Computed values

[evGW0@r²SCAN] monoclinic In2Ga2SnO8 [C2/m, monoclinic]: calculated band gap = 3.3 eV
[mBEEF] orthorhombic YCo [Cmcm, orthorhombic], -3% uniaxial strain along [100], other dimensions held: calculated band gap = 0.0 eV